Simulation summary

| crystal | space group | case | method | remark | migration barrier at -2% biaxial strain in the (001) plane [eV] |
|---|---|---|---|---|---|
| wurtzite ZnO | No. 186 | S_i diffusion, path: the lowest for long-range travel, charge 0 | DFT (r2SCAN) | a rival form or path lies close; it may have changed its form; not checked against measurements | 0.848 |